Calculated properties

We ran DFT (PBEsol) on intermetallic Sr2PtAl (R3m, rhombohedral) (+2.4% biaxial strain in the (0001) plane) and found that its average DOS within approximately ±0.2 eV of the Fermi level is 0.823 states/eV per atom, its avg. Fermi velocity v_F is 4.156 10⁵ m/s and its average in-plane stress (tensile positive) is 1.603 GPa.
When intermetallic TaWIrPt5 (Amm2, orthorhombic) (on the lattice of TaWIrCo5) is calculated with r2SCAN+rVV10, the average DOS within approximately ±0.2 eV of the Fermi level is 0.549 states/eV per atom.
We ran MS1 on intermetallic Fe4Ir (I4/m, tetragonal) (+2.4% biaxial strain in the (100) plane) and found that its average DOS within approximately ±0.2 eV of the Fermi level is 0.728 states/eV per atom, its spin polarisation of the electronic states near the Fermi level is 17.18 % and its max. atomic spin moment m_s is 2.657 Bohr magnetons.
We ran OFR2 on KPbTa2O6 (Fm-3m) (+2% uniaxial strain along [110], other dimensions held) and found that its average DOS within approximately ±0.2 eV of the Fermi level is 0.254 states/eV per atom.
We ran r2SCAN meta-GGA on intermetallic NbMnGa (P63/mmc, hexagonal) and found that its average DOS within approximately ±0.2 eV of the Fermi level is 0.537 states/eV per atom and its max. atomic spin moment m_s is 3.484 Bohr magnetons.
We ran HSE12s on intermetallic ZrMnZn3Hg (R3m, rhombohedral) (+1.6% uniaxial strain along [0001]) and found that its average DOS within approximately ±0.2 eV of the Fermi level is 0.473 states/eV per atom, its spin polarisation of the electronic states near the Fermi level is -5.58 % and its max. atomic spin moment m_s is 4.481 Bohr magnetons.
We ran rVV10 on ZnSnSeTe (Amm2, orthorhombic) and found that its average DOS within approximately ±0.2 eV of the Fermi level is 0.459 states/eV per atom and its avg. Fermi velocity v_F is 6.104 10⁵ m/s.
We ran HSE06 hybrid DFT on the manganese iron silicide MnFe2Si (Fm-3m, cubic) (+1% biaxial strain in the (001) plane) and found that its average DOS within approximately ±0.2 eV of the Fermi level is 0.386 states/eV per atom, its spin polarisation of the electronic states near the Fermi level is -19.46 % and its max. atomic spin moment m_s is 3.010 Bohr magnetons.